We ran DFT (r2SCAN) on Nb solute at the Cu(111)∥bcc-Ta(110) CSL interface (area per solute 0.78 nm², surface cell ratio 14:10, relative rotation 10.2°, residual Ta strain 3.1% / -2.7%) (remark: not checked against measurements; an idealized interface, with no sites tried inside the Ta; the conductor would break within itself first) and found that its energy of segregation to the free tantalum fracture surface from substitutional solution in bulk copper (negative when exothermic) is -0.07 eV. When O* on Ru(10$\bar{1}$5) precovered with 1.8 PhEt/nm² (1.69 nm² cell, PhEt: ethylbenzene) is calculated with rev-vdW-DF2, the d$_{min}$(O–Ru), adsorbate O to surface Ru is 1.90 Å. We ran DFT (r2SCAN) on an O vacancy holding one H in amorphous In-Sn-Zn oxide (In:Sn:Zn = 1:1:1) (charge +1, with H bonded to Sn at 1.73 Å, and 2.60 Å from the nearest O) (remark: a learned potential made the glass; this method's wavenumbers just missed their lab check) and found that its top harmonic frequency among the H vibrations is 1773 1/cm and its Q$_B$(H) is -0.37 e. When a Tc$_\text{Al}$ center in sapphire (aluminium oxide) (total magnetic moment 1 μB for q = -1 and 0 μB for q = -2) is calculated with DD-r2SCAN (remark: a lower electronic state was found; such values missed their lab check), the full width at half maximum of the emission band at 0 K for hole capture at charge -2 is 0.74 eV.